tetragonal GeSiO$_4$ [I4$_1$md, #109], (001) plane strained biaxially by -1.5% / hybrid DFT (HSE06) / calculated E$_g$^dir 5.504 eV